DFT results

Crystal	Space group	System	Theory	Surface formation energy [J/m^2]
(110)-oriented AgCuPtZn surface	Pmm2	thickness t = 8.9 Å	PET-MAD-S 1.6 (machine-learned potential)	1.14